gas-phase dissociative ionization e⁻ + P(OMe)3 → P(OMe)2⁺ + OCH3 + 2 e⁻ | B2GP-PLYP-D3(BJ)//ωB97X-D3(BJ) (remark: not checked against measurements) | thermochemical threshold energy at 0 K 10.30 eV
dissociative electron attachment to gas-phase PbH yielding H⁻ and Pb | PBE0-D3(BJ)//ωB97X-D3(BJ) (remark: not checked against measurements; an atom's spin-orbit lowering may be too small) | thermochemical threshold energy at 0 K 1.32 eV
gas-phase ion-pair formation e⁻ + SiH2(nPr) → SiH(nPr)⁺ + H⁻ + e⁻ | r²SCAN-D4//ωB97X-D3(BJ) (remark: not checked against measurements) | thermochemical threshold energy at 0 K 10.00 eV
gas-phase ion-pair formation e⁻ + ZrF(NMe2) → Zr(NMe2)⁺ (rearranged) + F⁻ + e⁻ | CCSD(T)//ωB97X-D3(BJ) (remark: not checked against measurements; a ground state's spin is unsure) | thermochemical threshold energy at 0 K 9.08 eV
gas-phase ion-pair formation e⁻ + guan → (CH3)2NC(N)NCH(CH3)2⁺ (rearranged) + iPr⁻ + e⁻, parent molecule: the neutral radical of the N,N'-diisopropyl-2-dimethylamidoguanidinato ligand | B2GP-PLYP-D3(BJ)//ωB97X-D3(BJ) (remark: not checked against measurements) | thermochemical threshold energy at 0 K 8.27 eV
gas-phase dissociative electron attachment e⁻ + Mo(vinyl)F5 → MoF5⁻ + C2H3 | B2GP-PLYP-D3(BJ)//ωB97X-D3(BJ) (remark: not checked against measurements) | thermochemical threshold energy at 0 K -1.77 eV
the gas-phase dissociative electron attachment e⁻ + P(SiH3) → P + SiH3⁻ | B2GP-PLYP-D3(BJ)//ωB97X-D3(BJ) (remark: not checked against measurements) | thermochemical threshold energy at 0 K 1.35 eV
the gas-phase ion-pair formation e⁻ + HfF4(AsH3) → HfF4⁻ + AsH3⁺ + e⁻ | r²SCAN-D4//ωB97X-D3(BJ) (remark: not checked against measurements) | thermochemical threshold energy at 0 K 9.59 eV
the gas-phase ion-pair formation e⁻ + InH2(tBu) → InH(tBu)⁺ + H⁻ + e⁻ | ωB97M-V//ωB97X-D3(BJ) (remark: not checked against measurements) | thermochemical threshold energy at 0 K 8.22 eV
gas-phase dissociative ionization e⁻ + GaMe2(NH3) → GaMe(NH3) + CH3⁺ + 2 e⁻ | B2GP-PLYP-D3(BJ)//ωB97X-D3(BJ) (remark: not checked against measurements) | thermochemical threshold energy at 0 K 11.39 eV
gas-phase dissociative ionization e⁻ + SiMe2Et → SiMe2⁺ + C2H5 + 2 e⁻ | PBE0-D3(BJ)//ωB97X-D3(BJ) (remark: not checked against measurements) | thermochemical threshold energy at 0 K 10.19 eV
reaction SnH2(OH)(g) + e⁻ → SnH2(g) + OH⁺(g) + 2e⁻ | r²SCAN-D4//ωB97X-D3(BJ) (remark: not checked against measurements) | thermochemical threshold energy at 0 K 15.85 eV
the gas-phase ion-pair formation e⁻ + SbEtCl2 → SbCl2⁻ + C2H5⁺ + e⁻ | ωB97M-V//ωB97X-D3(BJ) (remark: not checked against measurements; a ground state's spin is unsure) | thermochemical threshold energy at 0 K 8.50 eV
gas-phase dissociative ionization e⁻ + CuCp(SMe2) → Cu(SMe2) + Cp⁺ + 2 e⁻ | ωB97M-V//ωB97X-D3(BJ) (remark: not checked against measurements) | thermochemical threshold energy at 0 K 11.74 eV
gas-phase dissociative ionization e⁻ + S(OMe)2 → S(OMe)⁺ + OCH3 + 2 e⁻ | ωB97M-V//ωB97X-D3(BJ) (remark: not checked against measurements) | thermochemical threshold energy at 0 K 11.61 eV
reaction CH2F2(g) + e⁻ → CHF2⁺(g) + H(g) + 2e⁻ | CCSD(T)//ωB97X-D3(BJ) | thermochemical threshold energy at 0 K 12.99 eV
gas-phase dissociative attachment (e + Co(SiH3)(CO)2 → SiH3⁻ + Co(CO)2) | CCSD(T)//ωB97X-D3(BJ) (remark: not checked against measurements; a ground state's spin is unsure) | thermochemical threshold energy at 0 K 0.33 eV
reaction WF3(OH)(g) + e⁻ → WF3(g) + OH⁺(g) + 2e⁻ | r²SCAN-D4//ωB97X-D3(BJ) (remark: not checked against measurements; a ground state's spin is unsure) | thermochemical threshold energy at 0 K 17.60 eV
CF3⁻ formation from gaseous CF3NO by electron-induced dipolar dissociation with loss of NO⁺, parent molecule: trifluoronitrosomethane | PBE0-D3(BJ)//ωB97X-D3(BJ) (remark: not checked against measurements) | thermochemical threshold energy at 0 K 9.64 eV
the gas-phase dissociative ionization e⁻ + TaH2Cl → TaHCl⁺ + H + 2 e⁻ | r²SCAN-D4//ωB97X-D3(BJ) (remark: not checked against measurements) | thermochemical threshold energy at 0 K 10.65 eV
the gas-phase dissociative ionization e⁻ + As(SH)3 → As(SH)2 + SH⁺ + 2 e⁻ | r²SCAN-D4//ωB97X-D3(BJ) (remark: not checked against measurements) | thermochemical threshold energy at 0 K 12.74 eV
gas-phase dissociative electron attachment e⁻ + SiCl3(NHtBu) → SiCl2(NHtBu)⁻ + Cl | ωB97M-V//ωB97X-D3(BJ) (remark: not checked against measurements) | thermochemical threshold energy at 0 K 2.50 eV
gas-phase dissociative ionization e⁻ + NbCl4(SMe) → NbCl4 + SMe⁺ + 2 e⁻ | B2GP-PLYP-D3(BJ)//ωB97X-D3(BJ) (remark: not checked against measurements) | thermochemical threshold energy at 0 K 11.43 eV
the gas-phase dissociative electron attachment e⁻ + MoCp2(NH2) → MoCp(NH2)⁻ + Cp | B2GP-PLYP-D3(BJ)//ωB97X-D3(BJ) (remark: not checked against measurements; spin-contaminated; an electronic state is unsure) | thermochemical threshold energy at 0 K 3.62 eV
gas-phase dissociative ionization e⁻ + MoO2Cl(NMe2) → MoO2Cl⁺ + NMe2 + 2 e⁻ | r²SCAN-D4//ωB97X-D3(BJ) (remark: not checked against measurements) | thermochemical threshold energy at 0 K 12.85 eV
gas-phase dissociative ionization e⁻ + BCl(NEtMe) → B(NEtMe)⁺ + Cl + 2 e⁻ | B2GP-PLYP-D3(BJ)//ωB97X-D3(BJ) (remark: not checked against measurements) | thermochemical threshold energy at 0 K 11.75 eV
gas-phase dissociative ionization e⁻ + MoCl5(SMe2) → MoCl4(SMe2)⁺ + Cl + 2 e⁻ | ωB97M-V//ωB97X-D3(BJ) (remark: not checked against measurements) | thermochemical threshold energy at 0 K 9.93 eV
gas-phase dissociative ionization e⁻ + AlMe(NMe2)2 → AlMe(NMe2) + NMe2⁺ + 2 e⁻ | B2GP-PLYP-D3(BJ)//ωB97X-D3(BJ) (remark: not checked against measurements; a ground state's spin is unsure; the ion is taken intact, though it has a lower isomer) | thermochemical threshold energy at 0 K 12.72 eV
gas-phase DEA reaction W(O)H2 + e⁻ → WH2 + O⁻ | r²SCAN-D4//ωB97X-D3(BJ) (remark: not checked against measurements) | thermochemical threshold energy at 0 K 6.17 eV
gas-phase dissociative ionization e⁻ + TaCl3(NEtMe) → TaCl2(NEtMe) + Cl⁺ + 2 e⁻ | r²SCAN-D4//ωB97X-D3(BJ) (remark: not checked against measurements; a ground state's spin is unsure) | thermochemical threshold energy at 0 K 17.75 eV
gas-phase DEA reaction NbOBr3 + e⁻ → NbOBr2⁻ + Br | PBE0-D3(BJ)//ωB97X-D3(BJ) (remark: not checked against measurements) | thermochemical threshold energy at 0 K 1.54 eV
gas-phase DEA reaction GeF(OH) + e⁻ → Ge(OH)⁻ + F | PBE0-D3(BJ)//ωB97X-D3(BJ) (remark: not checked against measurements) | thermochemical threshold energy at 0 K 4.86 eV